Compound; Space group; Method; Result
orthorhombic Au6Bi5; #65; r²SCAN; "nearest neighbours (Au–Au) 2.66 Å; nearest neighbours (Au–Bi) 2.90 Å"
orthorhombic ScSi2Ti; #38; r²SCAN; "nearest neighbours (Si–Si) 2.41 Å; nearest neighbours (Sc–Si) 2.64 Å; nearest neighbours (Ti–Si) 2.66 Å"
Y2Fe3CoSi4; P-4m2; r²SCAN; "nearest neighbours (Co–Si) 2.25 Å; nearest neighbours (Fe–Si) 2.25 Å; nearest neighbours (Y–Si) 3.02 Å"
orthorhombic CoIr5Rh6; #71; r²SCAN; "nearest neighbours (Co–Ir) 2.67 Å; nearest neighbours (Co–Rh) 2.67 Å; nearest neighbours (Rh–Ir) 2.67 Å"